First-principles data

| Formula | Symmetry | Functional | Bader volume averaged over Cr sites [Å^3] | Bader volume averaged over Ti sites [Å^3] | Bader volume averaged over Se sites [Å^3] |
|---|---|---|---|---|---|
| Cr2TiSe6 | C2/m | r²SCAN+rVV10 | 10.1 | 9.4 | 27.2 |